Calculated properties

Compound & Symmetry & System & Functional & Remark & Result \\
\hline
ordered In0.25Al0.75Se & P63mc, No. 186 & - & PET-MAD-S 1.6+D3(BJ) (machine-learned potential) & without LO-TO splitting & highest zone-center phonon 440 cm⁻¹ \\
Pb5Te3SSe & Cm & - & HSE06 & without LO-TO splitting & highest zone-center phonon 172 cm⁻¹ \\
Fe4HfSi3 & P4/mmm, No. 123 & - & MACE-MPA-0 (machine-learned potential) & - & lowest optical phonon at the zone centre (negative if imaginary) 150.4 cm⁻¹ \\
ordered Mo0.5W1.5Ta & P4/mmm, No. 123 & - & r2SCAN & - & resistivity from phonons at 300 K (in the basal plane) 4.426 μΩ cm; resistivity from phonons at 300 K (along c) 5.411 μΩ cm; electron-phonon coupling constant λ 0.213; electrons' mean free path at 300 K 21.65 nm \\
Li2HgSiSe2Te2 & Fmm2, No. 42 & - & r2SCAN & without LO-TO splitting & highest zone-center phonon 404 cm⁻¹ \\
ordered Ga0.5Al0.5BP2 & Amm2, No. 38 & -3% (001) biaxial strain & PET-MAD-S 1.6 (machine-learned potential) & - & energy relative to the unstrained cell 19.65 meV/atom; mean in-plane stress, positive in tension -7.000 GPa \\
GaAlSb2 & Pmc21 & - & LDA & - & volume 28.1 Å³ per atom \\
Hg3Sb2AsP3 & P31m & - & r2SCAN+rVV10+SOC & - & formation energy 0.14 eV per atom \\
CdHgZnTe3 & Imm2, No. 44 & - & r2SCAN & - & formation energy -0.43 eV per atom \\
CaMgTi4O8 & Amm2 & - & TPSS & doubtful: it includes the strain energy of another functional's geometry & formation energy -2.96 eV per atom \\
ordered AlAs0.6Sb0.4 & R3m, No. 160 & - & HSE06 & - & calculated smallest direct gap 1.359 eV \\
Al4ZnGa & P4/mmm, No. 123 & - & PBEsol & - & formation energy 0.01 eV per atom \\
vacancy-ordered double perovskite Rb2HfCl6 & - & - & DD-r2SCANH & - & calculated band gap 7.43 eV \\
SrMgZn2 & Amm2, No. 38 & - & PBEsol & without LO-TO splitting & highest zone-center phonon 204 cm⁻¹ \\
In3Ga4P4As3 & R3m, No. 160 & - & GFN1-xTB (tight binding) & - & bulk modulus 64 GPa \\
KAgAlF6 & C2, No. 5 & - & optB88-vdW & - & density of states within about 0.2 eV of the Fermi level 0.783 states/eV per atom \\